Simulation summary

Calculations on a V_As (q = 0) center in rhombohedral As (μ_As at the As-rich limit) with r²SCAN+rVV10 yield a ΔEf without atomic relaxation of 1.58 eV.

With r²SCAN with HSE06 band edges, we obtain for a Cu_Zn center in wurtzite-stannite Cu₂ZnGeS₄ [Pmn2₁, no. 31] (at the chemical potential limit most favorable to the defect) a ΔHf (EF = E_VBM + Eg/2) of -0.03 eV.